Calculated properties

G0W0 from r²SCAN + r²SCAN relaxation energies predicts that Na incorporated on the Si sublattice (NaSi) in HfSiO4 in I4_1/amd (remark: the host's gap may be too narrow; the carriers probably lie mostly on the host's atoms; not converged with the cell's size; not checked against measurements) has a charge-state transition level (+3/+2) referenced to the VBM of 1.64 eV, a charge-state transition level (+2/+1) referenced to the VBM of 1.20 eV and a charge-state transition level (+1/0) referenced to the VBM of 2.37 eV.

rev-vdW-DF2 gives the reaction BH3* → BH2* + H* on Ru(0001) precovered with 11.8 F per nm² (1.02 nm² cell) (remark: not checked against measurements) a ΔE_rxn (species adsorbed separately) of 0.22 eV.